With r²SCAN, we obtain for Pb substituting for V in Cs2VBr6 (Fm-3m) (1 in 4) a net magnetic moment of the simulation cell (spin only) of 3 μ_B and a largest atomic spin magnetic moment of 1.168 μ_B.
Calculations on a neutral interstitial argon atom in sodium plutonium oxide (Na3PuO4) (Fmmm) (32-atom supercell) with LDA+U yield a net magnetic moment of the simulation cell (spin only) of 12 μ_B and a largest atomic spin magnetic moment of 2.956 μ_B.
Calculations on a neutral interstitial hydrogen atom in calcium indium nitride (Ca3InN3) (P6_3/m) (28-atom supercell) with r2SCAN+D4 yield a net magnetic moment of the simulation cell (spin only) of 0.938 μ_B and a largest atomic spin magnetic moment of 0.049 μ_B.
Calculations on a neutral missing phosphorus atom in FePSe (P2_1/c) (48-atom supercell) with r2SCAN+rVV10 yield a net magnetic moment of the simulation cell (spin only) of 5 μ_B and a largest atomic spin magnetic moment of 2.181 μ_B.
With r2SCAN+rVV10, we obtain for aluminum-site mercury (site 2 of 2) in gallium aluminum nitride (Ga3Al4N7) (C2/m) (substituted fraction x = 1/16) a net magnetic moment of the simulation cell (spin only) of 1 μ_B and a largest atomic spin magnetic moment of 0.175 μ_B.
With r²SCAN, we obtain for silver-site cobalt (site 1 of 2) in BeAg2SiSe4 (I-4) (substituted fraction x = 1/10) a net magnetic moment of the simulation cell (spin only) of 2 μ_B and a largest atomic spin magnetic moment of 1.917 μ_B.
Calculations on manganese-site gold in cesium manganese chloride (Cs2MnCl4) (C2/m) (substituted fraction x = 1/4) with PBEsol yield a net magnetic moment of the simulation cell (spin only) of 4.001 μ_B and a largest atomic spin magnetic moment of 4.339 μ_B.
With WC, we obtain for a neutral arsenic interstitial in AsNbO4 (P2_1) (24-atom supercell) a net magnetic moment of the simulation cell (spin only) of 1 μ_B and a largest atomic spin magnetic moment of 0.142 μ_B.
Calculations on tellurium-site arsenic in K3NbSe2Te2 (Fmm2) (substituted fraction x = 1/8) with PBEsol yield a net magnetic moment of the simulation cell (spin only) of 1 μ_B and a largest atomic spin magnetic moment of 0.307 μ_B.
With r2SCAN+rVV10, we obtain for ruthenium-site tantalum in strontium cobalt ruthenium oxide (Sr3CoRuO6) (R-3c) (substituted fraction x = 1/4) a net magnetic moment of the simulation cell (spin only) of 17 μ_B and a largest atomic spin magnetic moment of 2.594 μ_B.
Calculations on nitrogen-site oxygen (site 1 of 3) in strontium magnesium chromium nitride (SrMg2CrN4) (Pmn2_1) (substituted fraction x = 1/16) with r2SCAN+rVV10 yield a net magnetic moment of the simulation cell (spin only) of 1 μ_B and a largest atomic spin magnetic moment of 0.834 μ_B.
With r2SCAN+rVV10, we obtain for selenium-site antimony in Cd6SSe2Te3 (Pmm2) (substituted fraction x = 1/4) (remark: doubtful: the moment doesn't fit the electron count, so bands are partly filled on this k-mesh) a net magnetic moment of the simulation cell (spin only) of 0.778 μ_B and a largest atomic spin magnetic moment of 0.239 μ_B.